G₀W₀@r2SCAN gives orthorhombic Cs₂PdBi₂ (Cmcm) a calculated band gap by G0W0 of 1.25 eV.

G₀W₀@r2SCAN predicts that triclinic Hg₄I₇Br (P1̄) has a calculated band gap by G0W0 of 2.53 eV.